DFT results

According to DFT (r2SCAN), a neutral vanadium vacancy (Vac_V) in vanadium ruthenium silicide V2Ru3Si [Cmmm] (vanadium chemical potential at its upper limit) has a formation energy E_f of 0.89 eV. According to DFT (r2SCAN), Pt2Bi3 [P63/mmc] has a net spin moment of 0.00 μ_B/atom. At the DFT (r2SCAN) level, Sc2Au [Pnma] shows a crystallographic density Dx of 7.47 g/cc, a decomposition energy (negative if stable) of -91 meV/atom, an E_coh per atom of 4.54 eV/atom and a density of states at the Fermi level of 0.57 per eV per atom. At the r2SCAN+rVV10 level, the (2 0 3) face of Ga5SnSb3Te [P1] shows a surface energy per unit area of 0.67 J m⁻².